the reaction Ru(CH2CHCH2)(cod)* → Ru(cod)* + CH2CHCH2* on Ru(0001) (cod: 1,5-cyclooctadiene) was studied in optB88-vdW//rev-vdW-DF2 (remark: the same calculation in rev-vdW-DF2 missed its lab check; the saddle has no imaginary mode on a rigid slab), where its energy barrier for the surface reaction from the adsorbed initial state equals 0.16 eV.
Within HSE06 ΔSCF on r2SCAN+rVV10 geometries, a surface N atom (bonded to 4 Ga; 0.8 Å below the surface's top heavy atom; N-Ga 1.91 to 1.96 Å; one of 3 alike) of GaN(0001), with H on three in four of the top Ga atoms (remark: its lab check passed, but had no case like this; the slab has an unscreened polarization field; the slab's own field lowers the top's lines by roughly 0.2 eV against the substrate's) is found to have a ΔEB(N 1s) relative to the substrate line of -0.41 eV.